Calculated properties

Calculations on mobile holes (h⁺) in Hg₂CdTe₂S (Cmc2₁, no. 36) with HSE06 + SOC yield a Seebeck coefficient at 600 K (doping 1e+18 per cm³) of 494 μV/K, a Seebeck coefficient at 600 K (doping 1e+19 per cm³) of 383 μV/K, a Seebeck coefficient at 600 K (doping 1e+20 per cm³) of 200 μV/K and a Seebeck coefficient at 600 K (doping 1e+21 per cm³) of 65 μV/K.
With r2SCAN + SOC, we obtain for electron carriers in LiMg₂Tl (Fm3̄m, no. 225) (remark: The undoped crystal's own electrons and holes change the coefficient by 10 μV/K or more up to 10²¹ per cm³ at 300 K, up to 10²¹ at 600 K and up to 10²¹ at 900 K, and the second set's often at heavier doping and lower temperature too. Those values hang on the overlap, and on giving electrons and holes the same relaxation time. r2SCAN can close a real gap. HSE06 gives these bands no gap) a Seebeck coefficient at 600 K (doping 1e+18 per cm³) of -9 μV/K, a Seebeck coefficient at 600 K (doping 1e+19 per cm³) of -9 μV/K, a Seebeck coefficient at 600 K (doping 1e+20 per cm³) of -10 μV/K and a Seebeck coefficient at 600 K (doping 1e+21 per cm³) of -15 μV/K.
With HSE06 + SOC, we obtain for electrons in double perovskite Ba2YSbO6 (Fm-3m) a Seebeck coefficient at 600 K (doping 1e+18 per cm³) of -474 μV/K, a Seebeck coefficient at 600 K (doping 1e+19 per cm³) of -280 μV/K, a Seebeck coefficient at 600 K (doping 1e+20 per cm³) of -129 μV/K and a Seebeck coefficient at 600 K (doping 1e+21 per cm³) of -74 μV/K.
With r2SCAN + SOC, we obtain for electron carriers in γ-palladium(II) chloride (remark: The undoped crystal's own electrons and holes change the coefficient by 10 μV/K or more up to 10¹⁹ per cm³ at 900 K, and the second set's often at heavier doping and lower temperature too. Those values hang on the gap, and on giving electrons and holes the same relaxation time. r2SCAN usually makes a gap too narrow. HSE06 gives these bands a gap of 2.08 eV) a Seebeck coefficient at 600 K (doping 1e+18 per cm³) of -609 μV/K, a Seebeck coefficient at 600 K (doping 1e+19 per cm³) of -416 μV/K, a Seebeck coefficient at 600 K (doping 1e+20 per cm³) of -226 μV/K and a Seebeck coefficient at 600 K (doping 1e+21 per cm³) of -85 μV/K.
Calculations on electron carriers in CdSiAsP (Cc, no. 9) with r2SCAN + SOC yield a Seebeck coefficient at 600 K (doping 1e+18 per cm³) of -482 μV/K, a Seebeck coefficient at 600 K (doping 1e+19 per cm³) of -291 μV/K, a Seebeck coefficient at 600 K (doping 1e+20 per cm³) of -153 μV/K and a Seebeck coefficient at 600 K (doping 1e+21 per cm³) of -86 μV/K.
With HSE06 + SOC, we obtain for mobile holes (h⁺) in Mg₂Si₂AsP₃ (C2, no. 5) a Seebeck coefficient at 600 K (doping 1e+18 per cm³) of 623 μV/K, a Seebeck coefficient at 600 K (doping 1e+19 per cm³) of 430 μV/K, a Seebeck coefficient at 600 K (doping 1e+20 per cm³) of 266 μV/K and a Seebeck coefficient at 600 K (doping 1e+21 per cm³) of 137 μV/K.
Calculations on electron carriers in ZrRu₃C (Pm3̄m, no. 221) with r2SCAN + SOC (remark: The undoped crystal's own electrons and holes change the coefficient by 10 μV/K or more up to 10²¹ per cm³ at 300 K, up to 10²¹ at 600 K and up to 10²¹ at 900 K, and the second set's often at heavier doping and lower temperature too. Those values, of which some even have their sign reversed, hang on the overlap, and on giving electrons and holes the same relaxation time. r2SCAN can close a real gap. HSE06 gives these bands no gap) yield a Seebeck coefficient at 600 K (doping 1e+18 per cm³) of 1 μV/K, a Seebeck coefficient at 600 K (doping 1e+19 per cm³) of 1 μV/K, a Seebeck coefficient at 600 K (doping 1e+20 per cm³) of 1 μV/K and a Seebeck coefficient at 600 K (doping 1e+21 per cm³) of 1 μV/K.
With HSE06 + SOC, we obtain for electrons in Be2Ge2As3P (C2) a Seebeck coefficient at 600 K (doping 1e+18 per cm³) of -533 μV/K, a Seebeck coefficient at 600 K (doping 1e+19 per cm³) of -339 μV/K, a Seebeck coefficient at 600 K (doping 1e+20 per cm³) of -168 μV/K and a Seebeck coefficient at 600 K (doping 1e+21 per cm³) of -79 μV/K.
With r2SCAN + SOC, we obtain for mobile holes (h⁺) in elpasolite Rb₂NaAlF₆ (remark: The holes are so heavy that they may hop rather than move in bands, which the calculation assumes) a Seebeck coefficient at 600 K (doping 1e+18 per cm³) of 886 μV/K, a Seebeck coefficient at 600 K (doping 1e+19 per cm³) of 687 μV/K, a Seebeck coefficient at 600 K (doping 1e+20 per cm³) of 489 μV/K and a Seebeck coefficient at 600 K (doping 1e+21 per cm³) of 290 μV/K.
With r2SCAN + SOC, we obtain for electrons in BaBe2(BO3)2 (Fddd) a Seebeck coefficient at 600 K (doping 1e+18 per cm³) of -573 μV/K, a Seebeck coefficient at 600 K (doping 1e+19 per cm³) of -379 μV/K, a Seebeck coefficient at 600 K (doping 1e+20 per cm³) of -210 μV/K and a Seebeck coefficient at 600 K (doping 1e+21 per cm³) of -84 μV/K.
With r2SCAN + SOC, we obtain for mobile holes (h⁺) in AgIn₃P₂Te₂ (P4̄m2, no. 115) (remark: The undoped crystal's own electrons and holes change the coefficient by 10 μV/K or more up to 10¹⁹ per cm³ at 600 K and up to 10²⁰ at 900 K, and the second set's often at heavier doping and lower temperature too. Those values, of which some even have their sign reversed, hang on the gap, and on giving electrons and holes the same relaxation time. r2SCAN usually makes a gap too narrow. HSE06 gives these bands a gap of 0.60 eV) a Seebeck coefficient at 600 K (doping 1e+18 per cm³) of -35 μV/K, a Seebeck coefficient at 600 K (doping 1e+19 per cm³) of 410 μV/K, a Seebeck coefficient at 600 K (doping 1e+20 per cm³) of 282 μV/K and a Seebeck coefficient at 600 K (doping 1e+21 per cm³) of 114 μV/K.
Calculations on electron carriers in Sr₅CaTe₆ (C2/m, no. 12) with r2SCAN + SOC yield a Seebeck coefficient at 600 K (doping 1e+18 per cm³) of -572 μV/K, a Seebeck coefficient at 600 K (doping 1e+19 per cm³) of -375 μV/K, a Seebeck coefficient at 600 K (doping 1e+20 per cm³) of -187 μV/K and a Seebeck coefficient at 600 K (doping 1e+21 per cm³) of -53 μV/K.
With r2SCAN + SOC, we obtain for electrons in Hg4TeSeS2 (I-42m) (remark: The undoped crystal's own electrons and holes change the coefficient by 10 μV/K or more up to 10¹⁸ per cm³ at 300 K, up to 10¹⁹ at 600 K and up to 10¹⁹ at 900 K, and the second set's often at heavier doping and lower temperature too. Those values hang on the gap, and on giving electrons and holes the same relaxation time. r2SCAN usually makes a gap too narrow) a Seebeck coefficient at 600 K (doping 1e+18 per cm³) of -54 μV/K, a Seebeck coefficient at 600 K (doping 1e+19 per cm³) of -81 μV/K and a Seebeck coefficient at 600 K (doping 1e+20 per cm³) of -47 μV/K.
Calculations on mobile holes (h⁺) in BaBPO₅ (barium borophosphate) (P3₁21, no. 152) with r2SCAN + SOC yield a Seebeck coefficient at 600 K (doping 1e+18 per cm³) of 700 μV/K, a Seebeck coefficient at 600 K (doping 1e+19 per cm³) of 501 μV/K, a Seebeck coefficient at 600 K (doping 1e+20 per cm³) of 304 μV/K and a Seebeck coefficient at 600 K (doping 1e+21 per cm³) of 110 μV/K.
With r2SCAN + SOC, we obtain for electron carriers in SrPdTeO₆ (P312, no. 149) a Seebeck coefficient at 600 K (doping 1e+18 per cm³) of -778 μV/K, a Seebeck coefficient at 600 K (doping 1e+19 per cm³) of -580 μV/K, a Seebeck coefficient at 600 K (doping 1e+20 per cm³) of -382 μV/K and a Seebeck coefficient at 600 K (doping 1e+21 per cm³) of -190 μV/K.
With r2SCAN + SOC, we obtain for mobile holes (h⁺) in wurtzite GeSi (remark: The undoped crystal's own electrons and holes change the coefficient by 10 μV/K or more up to 10¹⁸ per cm³ at 600 K and up to 10¹⁹ at 900 K, and the second set's often at heavier doping and lower temperature too. Those values, of which some even have their sign reversed, hang on the gap, and on giving electrons and holes the same relaxation time. r2SCAN usually makes a gap too narrow. HSE06 gives these bands a gap of 0.91 eV) a Seebeck coefficient at 600 K (doping 1e+18 per cm³) of 426 μV/K, a Seebeck coefficient at 600 K (doping 1e+19 per cm³) of 293 μV/K and a Seebeck coefficient at 600 K (doping 1e+20 per cm³) of 137 μV/K.